Computed values

Compound, Symmetry, Case, Theory, Result
KTlTi2V2O10, "Pna21, orthorhombic", temperature: 300, r²SCAN+U, "four-phonon contribution to the total scattering rate of heat-carrying phonons at 300 K (BTE, r2SCAN+U) 14.0 %; MFP above which phonons contribute half of κ_L at 300 K from the Boltzmann transport equation with r²SCAN+U 1.1 nm"
V3B7O13I, "F-43c, cubic", temperature: 300, r²SCAN+U, "four-phonon contribution to the total scattering rate of heat-carrying phonons at 300 K (BTE, r2SCAN+U) 6.1 %; MFP above which phonons contribute half of κ_L at 300 K from the Boltzmann transport equation with r²SCAN+U 8.5 nm"
Ni2GeO4, Fd-3m, temperature: 300, r²SCAN+U+rVV10, "four-phonon contribution to the total scattering rate of heat-carrying phonons at 300 K (BTE, r2SCAN+U) 2.8 %; MFP above which phonons contribute half of κ_L at 300 K from the Boltzmann transport equation with r²SCAN+U 187.4 nm"
nickel stannate (NiSnO3), "R3c, rhombohedral", temperature: 300, r²SCAN+U, "four-phonon contribution to the total scattering rate of heat-carrying phonons at 300 K (BTE, r2SCAN+U) 2.5 %; MFP above which phonons contribute half of κ_L at 300 K from the Boltzmann transport equation with r²SCAN+U 135.7 nm"
copper(II) oxide (CuO), "P42/mmc, tetragonal", temperature: 300, r²SCAN+U, "four-phonon contribution to the total scattering rate of heat-carrying phonons at 300 K (BTE, r2SCAN+U) 9.0 %; MFP above which phonons contribute half of κ_L at 300 K from the Boltzmann transport equation with r²SCAN+U 81.2 nm; relative increase in r²SCAN+U κ_ph at T = 300 K with isotope scattering switched off 3.0 %"
Mg2NiO3, "P63/mmc, hexagonal", temperature: 300, r²SCAN+U, "four-phonon contribution to the total scattering rate of heat-carrying phonons at 300 K (BTE, r2SCAN+U) 6.9 %; MFP above which phonons contribute half of κ_L at 300 K from the Boltzmann transport equation with r²SCAN+U 14.9 nm"
Ho13Cr5Sb6O42, "C2/m, monoclinic", temperature: 300, r²SCAN+U, "four-phonon contribution to the total scattering rate of heat-carrying phonons at 300 K (BTE, r2SCAN+U) 14.2 %; MFP above which phonons contribute half of κ_L at 300 K from the Boltzmann transport equation with r²SCAN+U 59.7 nm"
Na3AgCu4O8, Pmm2, -, r²SCAN+U, "four-phonon contribution to the total scattering rate of heat-carrying phonons at 300 K (BTE, r2SCAN+U) 18.0 %"
nickel dichromate (NiCr2O7), "P21, monoclinic", temperature: 300, r²SCAN+U, "four-phonon contribution to the total scattering rate of heat-carrying phonons at 300 K (BTE, r2SCAN+U) 31.6 %; MFP above which phonons contribute half of κ_L at 300 K from the Boltzmann transport equation with r²SCAN+U 18.3 nm"
NbV3O4(PO4)4, Pm, -, r²SCAN+U, "four-phonon contribution to the total scattering rate of heat-carrying phonons at 300 K (BTE, r2SCAN+U) 14.8 %"
Mn2TiO6, "P-31m, trigonal", temperature: 300, r²SCAN+U, "four-phonon contribution to the total scattering rate of heat-carrying phonons at 300 K (BTE, r2SCAN+U) 5.0 %; MFP above which phonons contribute half of κ_L at 300 K from the Boltzmann transport equation with r²SCAN+U 36.2 nm"
MnTiO4, "Cmmm, orthorhombic", temperature: 300, r²SCAN+U, "four-phonon contribution to the total scattering rate of heat-carrying phonons at 300 K (BTE, r2SCAN+U) 6.4 %; MFP above which phonons contribute half of κ_L at 300 K from the Boltzmann transport equation with r²SCAN+U 37.8 nm"
CrV(BO3)2, "R-3, rhombohedral", temperature: 300, r²SCAN+U, "four-phonon contribution to the total scattering rate of heat-carrying phonons at 300 K (BTE, r2SCAN+U) 2.6 %; MFP above which phonons contribute half of κ_L at 300 K from the Boltzmann transport equation with r²SCAN+U 60.0 nm"
Sr4HgMn2O9, "P321, trigonal", temperature: 300, r²SCAN+U, "four-phonon contribution to the total scattering rate of heat-carrying phonons at 300 K (BTE, r2SCAN+U) 7.9 %; MFP above which phonons contribute half of κ_L at 300 K from the Boltzmann transport equation with r²SCAN+U 19.1 nm"
Ag2Ni3Mn3FePd(AsO4)2(PO4)4, "C2, monoclinic", temperature: 300, r²SCAN+U, "four-phonon contribution to the total scattering rate of heat-carrying phonons at 300 K (BTE, r2SCAN+U) 15.2 %; MFP above which phonons contribute half of κ_L at 300 K from the Boltzmann transport equation with r²SCAN+U 8.0 nm"
Mg4VO5, R-3m, temperature: 300, r²SCAN+U, "four-phonon contribution to the total scattering rate of heat-carrying phonons at 300 K (BTE, r2SCAN+U) 10.6 %; MFP above which phonons contribute half of κ_L at 300 K from the Boltzmann transport equation with r²SCAN+U 23.6 nm; relative increase in r²SCAN+U κ_ph at T = 300 K with isotope scattering switched off 9.5 %"
CrMoO3, "R3c, rhombohedral", temperature: 300, r²SCAN+U, "four-phonon contribution to the total scattering rate of heat-carrying phonons at 300 K (BTE, r2SCAN+U) 2.0 %; MFP above which phonons contribute half of κ_L at 300 K from the Boltzmann transport equation with r²SCAN+U 127.4 nm"
NaMn2FeO6, C2/m, temperature: 300, r²SCAN+U, "four-phonon contribution to the total scattering rate of heat-carrying phonons at 300 K (BTE, r2SCAN+U) 14.1 %; MFP above which phonons contribute half of κ_L at 300 K from the Boltzmann transport equation with r²SCAN+U 22.9 nm"
Ni4MnO5, R-3m, temperature: 300, r²SCAN+U, "four-phonon contribution to the total scattering rate of heat-carrying phonons at 300 K (BTE, r2SCAN+U) 8.0 %; MFP above which phonons contribute half of κ_L at 300 K from the Boltzmann transport equation with r²SCAN+U 66.2 nm"
ZnNiO2, "P4/mmm, tetragonal", temperature: 300, r²SCAN+U, "four-phonon contribution to the total scattering rate of heat-carrying phonons at 300 K (BTE, r2SCAN+U) 12.5 %; MFP above which phonons contribute half of κ_L at 300 K from the Boltzmann transport equation with r²SCAN+U 215.0 nm; relative increase in r²SCAN+U κ_ph at T = 300 K with isotope scattering switched off 1.9 %"
Cs4RbTl3Ni8Cr12O48, "R3, rhombohedral", temperature: 300, r²SCAN+U, "four-phonon contribution to the total scattering rate of heat-carrying phonons at 300 K (BTE, r2SCAN+U) 27.9 %; MFP above which phonons contribute half of κ_L at 300 K from the Boltzmann transport equation with r²SCAN+U 2.5 nm"
BiMnGaO5, Pbam, temperature: 300, r²SCAN+U, "four-phonon contribution to the total scattering rate of heat-carrying phonons at 300 K (BTE, r2SCAN+U) 9.4 %; MFP above which phonons contribute half of κ_L at 300 K from the Boltzmann transport equation with r²SCAN+U 36.5 nm"
Cu2PdO3, "C2/c, monoclinic", temperature: 300, r²SCAN+U, "four-phonon contribution to the total scattering rate of heat-carrying phonons at 300 K (BTE, r2SCAN+U) 8.1 %; MFP above which phonons contribute half of κ_L at 300 K from the Boltzmann transport equation with r²SCAN+U 155.2 nm; relative increase in r²SCAN+U κ_ph at T = 300 K with isotope scattering switched off 4.5 %"
Fe2GeO5, "Imm2, orthorhombic", temperature: 300, r²SCAN+U, "four-phonon contribution to the total scattering rate of heat-carrying phonons at 300 K (BTE, r2SCAN+U) 5.2 %; MFP above which phonons contribute half of κ_L at 300 K from the Boltzmann transport equation with r²SCAN+U 60.3 nm"